{"formula": "Mn2Ti Laves phase", "xc": "r²SCAN+DMFT at 600 K with a fixed double counting", "remark": "with mostly assumed scattering", "S²σ (paramagnetic, DMFT, T = 600 K) [μW/(cm K²)]": 0.0, "paramagnetic DMFT electronic thermal conductivity at 600 K [W/(m·K)]": 16.2}
{"formula": "NaSb3O4Br2", "sg": "Amm2", "xc": "r²SCAN+rVV10", "r2SCAN Boltzmann-transport lattice thermal conductivity κ_l along the best-conducting direction at 300 K [W/(m·K)]": 3.59}
{"formula": "Ga2SrTe4", "sg": "I-4", "xc": "Boltzmann equation in r²SCAN", "coherence fraction κ_C/(κ_P + κ_C) at 300 K from r2SCAN BTE calculations [%]": 11.82, "lattice thermal conductivity anisotropy ratio κ_max/κ_min at 300 K (BTE, r2SCAN)": 2.04, "lowest directional κ_L at 300 K (r2SCAN, phonon BTE) [W/(m·K)]": 0.43, "average phonon linewidth-to-frequency ratio at 300 K from the Boltzmann transport equation with r2SCAN [%]": 2.96, "directionally averaged lattice thermal conductivity κ_L at 300 K from the r2SCAN phonon BTE [W/(m·K)]": 0.73, "direction-averaged κ_L (r2SCAN, 300 K, 20 nm grains) [W/(m·K)]": 0.449}
{"formula": "CdBeGe2P4", "sg": "I-4", "xc": "phonons at Γ and the response to a field (r²SCAN+rVV10)", "AMSET input static dielectric constant ε_0": 12.1, "effective polar-optical-phonon (POP) energy [meV]": 45}